DFT results

With r2SCAN, we obtain for the 24 Ga atoms in a-InGaZnO4 (cooling rate 3 K/ps) (quenched, defect-free, sample ID 5) (remark: not checked against measurements; a learned potential made the glass) a standard deviation of per-atom Ga 1s binding-energy shifts in the initial-state approximation of 0.24 eV, a minimum initial-state ΔBE(Ga 1s) referenced to the average BE of -0.56 eV and a maximum initial-state Ga 1s CLS (site BE minus the atoms' mean BE) of 0.52 eV.